Computed values

- hafnon (hafnium(IV) silicate), La atom occupying a Hf lattice site complexed with a F atom occupying an O lattice site, charge -1, spin 1/2, about Cs symmetry, nucleus: F with 1 Si at 1.85 Å, 1 Hf at 2.37 Å and 1 La at 2.42 Å, part of the defect, 1.85 Å from the atom with the most spin: HSE06 (remark: this charge is never the stable one; in a test radical the isotropic part was over 25% off the all-electron value) smallest-magnitude ¹⁹F HFC tensor principal component -1.66 MHz, ¹⁹F hyperfine A-tensor eigenvalue with the second-largest absolute value -5.92 MHz, largest-magnitude principal value of the ¹⁹F hyperfine tensor -6.73 MHz, core spin-polarization component of the ¹⁹F isotropic HFCC 0.53 MHz